First-principles data

compound & system & method & remark & result \\
\hline
bare NiSi(010), in the setting Pnma, whose b is the shortest axis & surface Ni atom (bonded to 4 Si, and to Mg of the adsorbate; level with the adsorbate-free surface's top heavy atom) beside intact adsorbed MgCp2, coverage 0.89 per nm² & RPBE ΔSCF on r2SCAN+rVV10 geometries & its lab check passed, but had no case like this; the thin slab distorts; the surface is metastable, as it has a lower form; partly dissociated, with a bond stretched by over 18%; at best metastable, as a reacted form is lower & Ni 2p3/2 BE shift from the substrate signal -0.67 eV \\
pristine NiAl (110) facet & Ni atom (bonded to 4 C, and to 2 Ni and 2 Al of the surface) of intact adsorbed Ni(CO)4, surface concentration Γ = 1.08 nm⁻² & RPBE ΔSCF on r2SCAN+rVV10 geometries & not checked against measurements; partly dissociated, with a bond stretched by over 18%; at best metastable, as a reacted form is lower; less sure for a transition metal in a compound & ΔE$_B$(Ni 2p3/2) relative to Ni bound to 4 C in Ni(CO)$_4$(g), with the adsorbate-free work function φ added to the Fermi-referenced E$_B$ -2.88 eV \\